First-principles data

Sr2CaS3 in Immm by r2SCAN+rVV10 and r2SCAN -> α<sub>h</sub> 2.29, hole polaron binding energy 89 meV, hole polaron effective mass 1.4 m_e, effective LO phonon energy ħω_LO 38 meV